Computed values

DFT (r2SCAN) run on As3Cd2Ge2P [C2, No. 5], substitutional Si on the As site (site 1 of 2), 1 of 12 replaced finished: a = 12.50 angstrom, lattice constant b = 5.976 angstrom, c-axis lattice parameter = 5.886 angstrom, average distance from the dopant site to its 4 nearest neighbors = 2.507 angstrom, lattice volume change on a per-atom basis = -0.233 %
DFT (LDA) run on TiAgAl3 [R3m] finished: N(E) within ~0.4 eV of EF = 0.577 states/eV per atom
vdW-DF3-opt2 run on BrF6HgP [P1, No. 1], 2D slab, 2 layers thick (remark: doubtful) finished: conduction band minimum below the vacuum level = 10.2 eV
DFT (PBEsol) run on CuFe2Hf3 [P4/mmm, No. 123], (110)-oriented surface, 6.6 Å slab finished: N(E) within ~0.2 eV of EF = 0.870 states/eV per atom
DFT (r2SCAN) run on 6H-BaRuO3 [P63/mmc], Au substituting for Ru (site 2 of 2), 1 in 6 finished: substitutional energy = 3.5 eV
AK13 run on RbMnO2 [P-1] (remark: not the ground state) finished: maximum local spin moment = 3.747 μ_B
hybrid DFT (HSE06) run on FeKMo2O8 [P-3m1, No. 164] (remark: doubtful: two programs disagree under PBEsol) finished: calculated band-gap energy = 3.6 eV
DFT (r2SCAN) run on Ca4MgTe5 [R-3m, No. 166], neutral missing Te atom (site 1 of 3), vs. pure elements, 30 atoms/cell finished: formation energy E_f = 4.5 eV
r2SCAN+SOC run on Ge2LaPdZn [I-4m2, No. 119] finished: N(E) within ~0.4 eV of EF = 0.245 states/eV per atom
PBEsol0 run on Cs2CaH4 [I4/mmm] finished: calculated widest band gap in the vicinity of the Fermi level = 4.634 eV, calculated HOMO-LUMO gap = 4.634 eV
DFT (r2SCAN) run on ordered Sn1.5Si1.5N4 [C2, No. 5], neutral missing N atom (site 1 of 4), supercell of 28 atoms finished: calculated widest band gap in the vicinity of the Fermi level = 0.881 eV, calculated HOMO-LUMO gap = 0.386 eV
SevenNet-l3i5 (machine-learned potential) run on Mn12Th [I4/mmm, No. 139], substitutional Mo on the Mn site (14-fold site), 1 of 24 replaced finished: substitutional energy = 0.3 eV
r2SCAN+rVV10 run on Pb3CdSSe3 [Imm2] finished: enthalpy of formation = -0.6 eV per atom
hybrid DFT (HSE06) run on Br2Cs2I4Ta [C2/m, No. 12] finished: N(E) within ~0.4 eV of EF = 0.343 states/eV per atom
SevenNet-0 (machine-learned potential) run on Co2MoNi [Fmmm, No. 69] finished: elastic stiffness coefficient c44 = 109.5 GPa, Voigt-Reuss-Hill Poisson ratio ν_VRH = 0.373, vL (polycrystal) = 5.821 km s⁻¹, polycrystalline shear wave velocity = 2.618 km s⁻¹, Debye temperature from elastic constants = 385.9 K
DFT (PBEsol) run on HfCoAl [P31m], neutral Hf-on-Co antisite (9-fold site), 27-atom cell, from the pure elements finished: formation energy E_f = 3.1 eV
HSE06+D3(BJ) run on MoNb2S8Ta [Pmm2, No. 25], neutral Mo antisite on the Nb site (site 2 of 2), supercell of 24 atoms finished: N(E) within ~0.4 eV of EF = 0.372 states/eV per atom
DFT (r2SCAN) run on B2 HfRu, (110)-oriented surface, 4.5 Å slab (remark: doubtful) finished: WF = 4.2 eV
DFT (PBEsol) run on Ba2Pt6BGe [R-3m], Cl substituting for B, 1 in 4 finished: N(E) within ~0.4 eV of EF = 0.386 states/eV per atom
DFT (r2SCAN) run on GaS [Pnnm] finished: a = 5.475 angstrom, lattice constant b = 9.136 angstrom, c-axis lattice parameter = 3.653 angstrom, calculated density = 3.700 g/cm^3, mean NN distance = 2.318 angstrom, shortest interatomic distance d_min = 2.318 angstrom; vs lab value: GaS (P63/mmc): density = 3.86 g/cm³ (298 K)
MACE-MPA-0 (machine-learned potential) run on CsLi3S12Ta4 [Im-3, No. 204] finished: enthalpy of formation = -0.9 eV per atom
DFT (r2SCAN) run on Cu2MgPdSc4 [R-3m, No. 166], substitutional In on the Pd site, 1 of 4 replaced finished: a = 4.737 angstrom, c-axis lattice parameter = 23.34 angstrom, average distance from the dopant site to its 8 nearest neighbors = 2.951 angstrom, lattice volume change on a per-atom basis = 1.768 %
PET-OMAD-S (machine-learned potential) run on C4Hf2NbTi [R3m, No. 160] finished: Hill-averaged shear modulus GH = 170.8 GPa, Hill Young's modulus EH = 415.7 GPa, elastic stiffness coefficient c11 = 465.1 GPa, elastic stiffness coefficient c12 = 127.7 GPa, elastic stiffness coefficient c13 = 144.1 GPa, elastic stiffness coefficient c33 = 439.4 GPa
DFT (PBEsol) run on CdPb3Se3Te [P4mm, No. 99] finished: V/N = 28 Å³ per atom
SCAN+rVV10 run on B20 ruthenium monosilicide, substitutional Br on the Ru site, 1 of 16 replaced finished: calculated HOMO-LUMO gap = 0.000 eV
BEEF-vdW run on BiIn5Mg2 [Pbam, No. 55], (100)-oriented surface, 16.9 Å slab finished: N(E) within ~0.2 eV of EF = 0.429 states/eV per atom
PET-OMAD-S (machine-learned potential) run on CaP2Zr [R3m, No. 160], (11-20)-oriented surface, 9.4 Å slab finished: surface energy σ = 1.2 J m⁻²
DFT (PBEsol) run on GePtS [Pca21, No. 29], (100)-oriented surface, 5.9 Å slab finished: calculated minimum direct band gap = 1.417 eV
DFT (PBEsol) run on BrLiO2Po [P21/m, No. 11], (001)-oriented surface, 7.2 Å slab finished: conduction band minimum below the vacuum level = 4.1 eV
DFT (r2SCAN) run on Zr2Se3Te, sheet finished: a = 3.866 angstrom, lattice constant b = 6.690 angstrom, thickness d from the bottommost to the topmost atom = 3.385 angstrom
r2SCAN+D3(BJ) run on ClCsO2Rb [Cm, No. 8], (010)-oriented surface, 9.7 Å slab (remark: doubtful: the reference from which the result counts may be unsound) finished: surface energy σ = 0.2 J m⁻²
DFT (r2SCAN) run on FeSi2 [P4/mmm], Co substituting for Fe, 25% Co finished: N(E) within ~0.4 eV of EF = 0.278 states/eV per atom, spin polarization near the Fermi level = 44.00 %, total spin moment ms of the cell = 1.711 μ_B, maximum local spin moment = 0.883 μ_B